First-principles data

We ran r²SCAN on Sc2ZnSi [P21/m] and found that its plasma energy is 3.25 eV, its rms band velocity at the Fermi level is 3.26 ×10⁵ m/s, its bulk resistivity × electron mean free path is 16.1 ×10⁻¹⁶ Ω m², its lowest Drude plasma frequency is 2.75 eV, its maximum plasma frequency is 3.68 eV and its resistivity–mean free path product along the best axis is 12.6 ×10⁻¹⁶ Ω m².
We ran r²SCAN on BaGePtSn₂ [I4mm, tetragonal] and found that its plasma energy is 3.83 eV, its rms band velocity at the Fermi level is 6.91 ×10⁵ m/s, its bulk resistivity × electron mean free path is 24.4 ×10⁻¹⁶ Ω m², its lowest Drude plasma frequency is 3.54 eV, its maximum plasma frequency is 3.96 eV and its resistivity–mean free path product along the best axis is 23.5 ×10⁻¹⁶ Ω m².
When Al₂Pd₃Zr₃ [P6₃/mcm, hexagonal] is calculated with r²SCAN, the plasma energy is 2.77 eV, the rms band velocity at the Fermi level is 2.70 ×10⁵ m/s, the bulk resistivity × electron mean free path is 18.8 ×10⁻¹⁶ Ω m², the lowest Drude plasma frequency is 2.25 eV, the maximum plasma frequency is 3.60 eV and the resistivity–mean free path product along the best axis is 12.8 ×10⁻¹⁶ Ω m².
We ran r²SCAN on Ag₂Au₄Pd [Cmmm, orthorhombic] and found that its plasma energy is 7.44 eV, its rms band velocity at the Fermi level is 10.7 ×10⁵ m/s, its bulk resistivity × electron mean free path is 10.1 ×10⁻¹⁶ Ω m², its lowest Drude plasma frequency is 7.05 eV, its maximum plasma frequency is 7.65 eV and its resistivity–mean free path product along the best axis is 9.31 ×10⁻¹⁶ Ω m².
We ran r²SCAN on YSc2Au [Cmcm] and found that its plasma energy is 2.27 eV, its rms band velocity at the Fermi level is 2.40 ×10⁵ m/s, its bulk resistivity × electron mean free path is 25.9 ×10⁻¹⁶ Ω m², its lowest Drude plasma frequency is 1.00 eV, its maximum plasma frequency is 3.38 eV and its resistivity–mean free path product along the best axis is 12.7 ×10⁻¹⁶ Ω m².
When Fe₂NiRh [I4/mmm, tetragonal] is calculated with r²SCAN, the plasma energy is 6.17 eV, the rms band velocity at the Fermi level is 4.76 ×10⁵ m/s, the bulk resistivity × electron mean free path is 8.21 ×10⁻¹⁶ Ω m², the lowest Drude plasma frequency is 6.04 eV, the maximum plasma frequency is 6.43 eV and the resistivity–mean free path product along the best axis is 8.18 ×10⁻¹⁶ Ω m².
We ran r²SCAN on IrLa [Pnma, orthorhombic] and found that its plasma energy is 2.36 eV, its rms band velocity at the Fermi level is 4.14 ×10⁵ m/s, its bulk resistivity × electron mean free path is 39.9 ×10⁻¹⁶ Ω m², its lowest Drude plasma frequency is 1.89 eV, its maximum plasma frequency is 3.03 eV and its resistivity–mean free path product along the best axis is 25.6 ×10⁻¹⁶ Ω m².
When Ga₂Mg₈Sn [C2/m, monoclinic] is calculated with r²SCAN, the plasma energy is 5.20 eV, the rms band velocity at the Fermi level is 9.07 ×10⁵ m/s, the bulk resistivity × electron mean free path is 17.2 ×10⁻¹⁶ Ω m², the lowest Drude plasma frequency is 5.03 eV, the maximum plasma frequency is 5.41 eV and the resistivity–mean free path product along the best axis is 16.0 ×10⁻¹⁶ Ω m².